* ZrWMoO8 (P3m1): r²SCAN+D4 total magnetic moment per atom 0.0 μB/atom
* Bi2SnTe4 (R-3m): r2SCAN meta-GGA high-frequency dielectric constant ε_∞ (r2SCAN) 30.34